Formula & System & Method & Remark & Result \\
\hline
monoclinic hafnia & tantalum–lanthanum defect pair (Ta_Hf–La_Hf), charge +1, spin 1/2, about C1 symmetry, nucleus: Hf with 7 O at 2.03 to 2.28 Å, 3.89 Å from the atom with the most spin & DD-PBE0 on HSE06 geometries & the isotropic part lacks core polarization & isotropic hyperfine coupling constant of ¹⁷⁷Hf 2.66 MHz; ¹⁷⁷Hf dipolar HFC A_dip (A∥ = A_iso + 2A_dip) 2.91 MHz \\
reaction Mo((CH3)3CN)2(N(CH3)2)2(g) + 2/3 Si3H8(g) → MoSi2(s) + 2 (CH3)3CNH2(g) + 2 CH3NCH2(g) + 5/3 H2(g) & - & ωB97M(2) with measured sublimation enthalpies and rev-vdW-DF2's formation energy of the solid & the same calculation in ωB97M-V missed its lab check & heat of reaction at 298 K (ΔH) -1.76 eV \\
amorphous InZnO_x (In/Zn = 2/1) & In atom (neighbours O at 2.10, 2.13, 2.14, 2.14 and 2.15 Å; nearest metal Zn at 3.07 Å; 4.04 Å from the defect) at an O vacancy with one H 2.6 Å away (charge 0; as H on metal; the missing O was bonded to 3 In and 1 Zn; the metals nearest to the vacant site are In at 1.8 Å, Zn at 1.9 Å, In at 2.2 Å, In at 2.7 Å and In at 3.4 Å) & HSE06 on r²SCAN geometries & not checked against measurements; a learned potential made the glass; the structure isn't a minimum in HSE06; it may ionize in a larger cell; this method's Ga and In couplings were 30 to 70% too small in two measured radicals; the isotropic part lacks core polarization; this form is never the stable one in HSE06 & a_iso(¹¹⁵In) 79.9 MHz; A_min(¹¹⁵In) (hyperfine principal value of smallest magnitude) 79.2 MHz; ¹¹⁵In hyperfine coupling tensor principal component (intermediate in magnitude) 79.4 MHz; A_max(¹¹⁵In) (hyperfine principal value of largest magnitude) 81.0 MHz \\
amorphous In-Ga oxide (In:Ga = 1:5) & hydroxyl's H at interstitial H (charge +1) & HSE06 on r²SCAN geometries & such values missed their lab check, which had only other elements; a learned potential made the glass; some sites include a lasting rearrangement of the glass & mean magnitude of the ²H quadrupolar coupling constant C_Q over the 9 sites whose O is bonded to 1 In and 1 Ga 0.208 MHz; mean magnitude of the ²H quadrupolar coupling constant C_Q over the 4 sites whose O is bonded to 1 In and 2 Ga 0.213 MHz \\